Calculated properties

Calculations on the reaction La-O + H2 → La-H + H-O of one molecule with one La-O bond in amorphous La2O3 (at one 2.31 Å bond picked as typical, with the attacked La bonded to 5 O, and the leaving O to 4 La at angles of 98°, 103° and 124° to the bond) with r²SCAN+rVV10 (remark: a learned potential made the glass) yield a calculated zone-center band gap of the bare supercell before adding the molecule of 3.71 eV and a calculated Γ-point band gap of the supercell in the pre-reaction complex of 3.80 eV.

With RPBE on r²SCAN geometries, we obtain for Ga migration by the vacancy mechanism in V2AlC (P63/mmc) (on Al's site, paired with a vacancy of Al) (remark: not checked against measurements; activation energies built on it missed their lab check) an activation energy for migration within the (001) plane of 0.73 eV and a highest saddle-point energy for solute jumps, relative to the most stable solute–vacancy pair of 0.58 eV.

With DFT-LDA, we obtain for wurtzite ZnO containing 4.17 at.% manganese relative to total cations (stress-free, one quasi-random Zn46Mn2O48 cell, uniform polarization reversal through the layered hexagonal structure) (remark: not checked against measurements; a structure has almost no gap, so the k-mesh may be too coarse) a switching barrier Eb of 118.3 meV per formula unit and an end-point energy difference of the switching path (final minus initial) at fixed dopant arrangement of 0.0 meV per formula unit.

Calculations on an O atom (bonded to 1 In and 3 Zn; to 2 In and 2 Zn without the defect; 3.31 Å from the defect) at an O vacancy (charge 0; the missing O was bonded to 1 In and 3 Zn; nearest metals Zn at 1.7 Å, Zn at 1.9 Å, Zn at 2.0 Å, In at 2.6 Å and Zn at 3.1 Å) in amorphous In-Zn-O with In:Zn = 1:5 with r2SCAN meta-GGA (remark: such values missed their lab check; a learned potential made the glass; it may ionize in a larger cell) yield a NQCC C_Q for ¹⁷O of 1.74 MHz and an asymmetry ηQ of the quadrupole coupling tensor of 0.68.

With r²SCAN ΔSCF, we obtain for the metal atom (of those within 4 Å) whose 1s level changes most at an O vacancy (charge +2) in amorphous InGaZnO4 quenched at 3 K/ps (remark: not checked against measurements; a learned potential made the glass; without the cell's charged background, about 0.2 eV higher per unit of positive charge; some sites include a lasting rearrangement of the glass) a mean Zn 2p core-level binding-energy shift over 12 Zn sites (relative to the Zn mean in the defect-free film) of 0.69 eV, a ΔEB(Zn 2p) relative to the Zn average in the defect-free film (minimum of 12 Zn sites) of 0.22 eV, a highest zinc 2p binding-energy shift among the 12 sites occupied by zinc, with that element's mean in the defect-free film taken as zero of 1.18 eV and a Zn 2p XPS binding-energy shift from the element's average in the defect-free film (mean over the 8 sites 4-fold coordinated by O) of 0.53 eV.

Calculations on InAlP2 (P-4m2) with C on 6.25% of the Al sites (6.8×10²⁰ cm⁻³) (ordered alloy, periodic array of neutral dopants, at the undoped r2SCAN lattice, site symmetry m, no spin-orbit coupling) with TASK on r²SCAN geometries (remark: not checked against measurements; another form is close in energy, and other methods may prefer it) yield a VBM shift upon doping, with host-core alignment of 0.075 eV, an unfolded spectral weight of the valence band maximum of 79 %, a C contribution to the valence band maximum of 0.6 %, a difference in valence band edge energy between spin channels (minority minus majority) of 0.035 eV, an energy shift of the bottom of the conduction band on doping, with the cores of the host atoms lined up of 0.087 eV and an unfolded spectral weight of the conduction band minimum of 79 %.

With r2SCAN meta-GGA, we obtain for polar orthorhombic (Pca21) HfO2 with Mg on 3.12% of the cation sites and W on 3.12% of the cation sites (stress-free, one quasi-random Hf30MgWO64 cell, lowest unconstrained path found for polarization reversal in 32 formula units) (remark: not checked against measurements) a switching barrier Eb of 61.2 meV per formula unit.

Calculations on Cu in place of Si at the WSi2(110) (tetragonal) / TiN(111) (Ti-terminated) coincidence interface (one solute atom per 0.71 nm², matched at 4:9 surface cells, rotated by 0.2°, TiN strained by 1.2% and 0.4%) with DFT (PBEsol) (remark: not checked against measurements; an idealized interface, with no sites tried inside the TiN) yield a lowest segregation energy, referenced to a substitutional site in bulk WSi2 (negative values favour segregation) of 0.00 eV.

Calculations on a surface O atom (bonded to 3 In, and to Hf of the adsorbate; 0.3 Å below the adsorbate-free surface's top heavy atom) beside intact adsorbed Hf(NEtMe)4 on clean In2O3(111) (bixbyite, space group Ia-3) (coverage 0.56 per nm²) with HSE06 ΔSCF on r²SCAN+rVV10 geometries (remark: its lab check passed, but had no case like this) yield a BE(O 1s) relative to E_vac of the surface prior to adsorption (single-line experimental calibration) of 535.09 eV and a ΔBE(O 1s) vs. the substrate peak of 0.19 eV.

With HSE06 ΔSCF on r²SCAN geometries, we obtain for the O atom (of those within 4 Å) whose 1s level changes most at an O vacancy holding one H (charge -1; with two electrons trapped on metals) in amorphous Ga-Zn oxide (Ga:Zn = 1:5) (remark: not checked against measurements; a learned potential made the glass; some sites may ionize in a larger cell; some sites aren't minima in HSE06; most sites are probably less stable than at charge +1) a 1σ spread of the O 1s core-level binding-energy shift over 25 sites of 0.51 eV.

With RPBE, we obtain for cubic cobalt aluminide (Pm-3m, no. 221) (in tension along [221], other stresses relaxed) a σ_true (tension, ε = 15%) of 25.0 GPa.

Calculations on MoSi2(s) formation via Mo(CO)6(g) + 2 SiH3N(CH3)2(g) → MoSi2(s) + 2 CH3NCH2(g) + 6 CO(g) + 4 H2(g) with RPBE//rev-vdW-DF2 (remark: this method missed its lab check, putting depositions too far uphill) yield an E_elec(products) − E_elec(reactants) of 5.52 eV, a ΔrG at 200 °C, pi = 1 bar for every gas of -0.92 eV, a ΔrG at 300 °C, pi = 1 bar for every gas of -2.09 eV and a ΔrG at 400 °C, pi = 1 bar for every gas of -3.27 eV.

Calculations on a vacancy of Ga next to interstitial H in zinc-blende GaSb (F-43m) (charge -2) with r2SCAN meta-GGA (remark: such values missed their lab check, which had only other elements; one k-point can split like atoms by about 0.3 eV) yield a Sb 3d binding energy shift relative to defect-free bulk in the initial-state approximation (single atom 2.3 Å from the defect centre) of -0.17 eV, an initial-state Sb 3d core-level binding-energy shift relative to the perfect crystal, averaged over 3 atoms 2.6 Å from the defect center of -0.90 eV, an initial-state Ga 2p core-level binding-energy shift relative to the perfect crystal, averaged over 3 atoms 3.9 Å from the defect center of -0.28 eV, an initial-state Ga 2p core-level binding-energy shift relative to the perfect crystal, averaged over 6 atoms 4.3 Å from the defect center of -0.48 eV and an initial-state Ga 2p core-level binding-energy shift relative to the perfect crystal, averaged over 3 atoms 4.7 Å from the defect center of -0.49 eV.

With LAK on r²SCAN geometries, we obtain for an O atom (bonded to 1 Ga and 2 Zn; 3.15 Å from the defect) at an O vacancy with one H 4.2 Å away (charge -1; as H on metal; the missing O was bonded to 1 In and 3 Zn; the metals nearest to the vacant site are Ga at 1.5 Å, In at 1.8 Å, Zn at 2.5 Å, Zn at 2.6 Å and Zn at 3.3 Å) in amorphous oxide with a metal composition of In:Ga:Zn = 1:1:4 (remark: such values missed their lab check; a learned potential made the glass; metals trap two of the electrons, and in HSE06 such forms are almost never as stable as charge +1) a NQCC C_Q for ¹⁷O of 4.67 MHz.

Calculations on a defect pair of the Li interstitial and In substituting for Hf in m-hafnia (charge +1, spin 1/2, about C1 symmetry) with HSE06 hybrid DFT yield a sum of Hf atomic spin populations of -0.04 electrons, a sum of In atomic spin populations of 0.00 electrons, a sum of Li atomic spin populations of 0.00 electrons and a sum of O atomic spin populations of 1.04 electrons.

With rev-vdW-DF2, we obtain for an ordered monolayer of the amine C4H11N (R-NH2 → RNH2*, R = butyl) on clean ZrN(100) surface (remark: not checked against measurements; a small difference, which magnifies errors) an energy change per molecule added on taking the packing density from 3.18 to 3.82 per nm² (negative if energy is released) of -0.8 eV and an energy change per molecule added on taking the packing density from 3.82 to 4.77 per nm² (negative if energy is released) of -1.0 eV.

With transition-state theory on RPBE//r²SCAN+rVV10, we obtain for the reaction Co(C5H5)(CO)* → Co(C5H5)* + CO* (further dissociation; following CoCp(CO)2 → Co(C5H5)(CO)* + CO*; the grafted Co is bonded to three Cu of the surface) on bare Cu(111) surface (0.88 nm² cell) (remark: not checked against measurements) a log10 of k in 1/s for the activated step at a temperature of 100 °C of -0.7, a log10 of k in 1/s for the activated step at a temperature of 200 °C of 2.3, a log10 of k in 1/s for the activated step at a temperature of 300 °C of 4.2 and a log10 of k in 1/s for the activated step at a temperature of 400 °C of 5.6.

Calculations on the etch step COF2(g) → COF (near the surface, with no covalent bond to it) + F (on 3 Mo) (COF2 breaking its C-F bond) on 2D MoS2 monolayer with one top S in 16 removed (1.40 nm² cell) with r²SCAN+rVV10 yield a scissile F–C bond length in the transition structure of 1.81 Å and a lower-bound value of the transition structure's imaginary frequency of 404 cm-1.

With RPBE//rev-vdW-DF2, we obtain for the reaction NiCp(NO)* → Ni(cyclo[CCHCHCHCH])(NO)* + H* on Si-terminated NiSi2(111) precovered with 5.2 I per nm² (1.15 nm² cell) (remark: it binds differently on the clean surface) a change in transition-state energy from the clean surface, with both energies relative to the gas of 1.35 eV.

With HSE06-D3(BJ)//r²SCAN+rVV10, we obtain for the reaction O-WF5* + Me2NNH2 → O-WF4(NHNMe2)* + HF (co-reactant's ligand exchange; following O-H* + WF6 → O-WF5* + HF; the grafted W is bonded to one O of the surface) on α-cristobalite SiO2(101) slab with 4.9 single Si–OH groups per square nanometer of surface (1.63 nm² cell) (remark: r2SCAN+rVV10 missed its lab check on barriers) an E(TS) − E(adsorbed reactants) of 1.21 eV, a saddle-point energy relative to the reactant asymptote of 0.06 eV and a reverse barrier from the adsorbed products of 0.79 eV.

Calculations on CH2OH on Al/Cu-terminated θ-CuAl2(101) with rev-vdW-DF2 yield a q_ads (Bader) of -0.83 e, a work function shift on adsorption at 1 adsorbate per 1.41 nm² of -0.31 eV and a harmonic ν_max of the adsorbate of 3422 cm-1.

Calculations on the band of the antisymmetric C-H stretch of CH3 bonded to N (the higher in wavenumber of 2 such; 3 modes per cell) at the reacting site after the step N-H* + Hf(NEtMe)4 → N-Hf(NEtMe)3* + HNEtMe on silicon (100)-(2×1) surface with one NH2 group and one hydrogen atom per dimer and the groups lined up on one side of the row (1.2 nm² cell) with rev-vdW-DF2 (remark: not checked against measurements; the product may have lower forms) yield an out-of-plane IR intensity per cell of 5.5 km/mol.

With r2SCAN meta-GGA, we obtain for an O atom (bonded to 4 Zn; 3.38 Å from the defect) at an O vacancy holding one H (charge -1; as H on metal; the missing O was bonded to 4 Zn; nearest metals Zn at 1.8 Å, Zn at 1.8 Å, Zn at 2.0 Å, Zn at 2.2 Å and Ga at 3.1 Å) in amorphous Ga-Zn-O with Ga:Zn = 1:2 (remark: such values missed their lab check; a learned potential made the glass; it may ionize in a larger cell; metals trap two of the electrons, and in HSE06 such forms are almost never as stable as charge +1) a NQCC C_Q for ¹⁷O of -3.32 MHz and an asymmetry ηQ of the quadrupole coupling tensor of 0.51.

Calculations on Cd substituting for Si in 4H-silicon carbide (4H polytype, charge +1, spin 3/2, on the hexagonal site of Si, about C3v symmetry, nucleus: C with 4 Si at 1.88 to 1.89 Å, 2.88 Å from the atom with the most spin, mean of 3 alike, the higher in isotropic coupling's size of 2 such) with r²SCAN on HSE06 geometries (remark: in a test radical the isotropic part was over 25% off the all-electron value) yield an isotropic ¹³C hyperfine coupling constant of 4.60 MHz and a dipolar part of the ¹³C hyperfine interaction, (A∥ − A_iso)/2 of 1.78 MHz.